First-principles data

Calculations on thermal ALD of NiSi on Ni/Si-terminated NiSi(111) from Ni(CH2CHCH2)Cp, then SiH3CH3 (doses: 10 Pa for 2 s then 100 Pa for 10 s, with 5 s purges) with a mean-field microkinetic model on RPBE//rev-vdW-DF2 (worse than guessing on published processes) (remark: this model missed its lab check; the model has no sink for the precursor's carbon, so any that stays limits growth; no growth of NiSi, with solid C favoured; that may be false, as this functional puts deposition too far uphill; not yet steady) yield a net Ni growth per cycle (300 °C) of 0.055 atoms/nm², a net Si growth per cycle (300 °C) of 0.033 atoms/nm², a net Ni growth per cycle (400 °C) of 0.00 atoms/nm² and a net Si growth per cycle (400 °C) of 0.053 atoms/nm².
With a mean-field microkinetic model on RPBE//rev-vdW-DF2 (worse than guessing on published processes), we obtain for thermal ALD of Ni2Si on Ni-terminated δ-Ni2Si(100) (axes b < a < c) from NiCp(NO), then Si3H8 (doses: 10 Pa for 2 s then 100 Pa for 10 s, with 5 s purges) (remark: this model missed its lab check; the precursor already loosens a ligand as it lands; the model has no sink for the precursor's carbon, so any that stays limits growth; saturation is unsure, as dense layers rebuild the surface; no growth of Ni2Si, with solid SiC favoured; that may be false, as this functional puts deposition too far uphill) a net Ni growth per cycle (100 °C) of 0.00 atoms/nm², a net Si growth per cycle (100 °C) of 0.00 atoms/nm², a net Ni growth per cycle (200 °C) of 0.00 atoms/nm² and a net Si growth per cycle (200 °C) of 0.00 atoms/nm².
Calculations on plasma-free, thermal ALD of NiSi2 on its own Si-terminated (111) face, dosing nickelocene before SiH2Cl2 (doses: 10 Pa for 2 s then 100 Pa for 10 s, with 5 s purges) with a mean-field microkinetic model on RPBE//rev-vdW-DF2 (worse than guessing on published processes) (remark: this model missed its lab check; growth from the precursor alone may be false; the model has no sink for the precursor's carbon, so any that stays limits growth; some by-products' volatility is assumed; saturation is unsure, as dense layers rebuild the surface; no growth of NiSi2; that may be false, as this functional puts deposition too far uphill) yield a net Ni growth per cycle (400 °C) of 0.00 atoms/nm² and a net Si growth per cycle (400 °C) of 0.00 atoms/nm².